Simulation summary

Compound, System, Theory, Remark, Result
N2 interstitial in melt-quenched amorphous InGaZnO4 (quench rate: 3 K/ps), "cavity-adjacent position occupied in the 0 charge state by molecular N2, both N atoms uncoordinated by metal, ε_F at the CBM, chemical potential taken from N2 gas", DD-PBE0, a learned potential made the glass; not checked against measurements; without dispersion; one site in one model, "defect formation energy, q = 0 1.51 eV"
Sc(MeCp)2 adsorbed on Sc/Si-terminated ScSi(010) (axes c < a < b), -, rev-vdW-DF2, this method missed its lab check, formation energy w.r.t. Sc(s) + CH4(g) + H2(g) 8.49 eV
Ru(0001) with adsorbed CH3C(CH)CH3, -, optB88-vdW//rev-vdW-DF2, the same calculation in rev-vdW-DF2 missed its lab check, "E_f (vs. CH4(g), H2(g)) 2.17 eV"
SiCl2N(CH3)2 adsorbed on Si-terminated IrSi(011) (axes b < a < c), -, rev-vdW-DF2, this method missed its lab check, "formation energy relative to CH4(g), NH3(g), SiH4(g), HCl(g) and H2(g) -2.70 eV"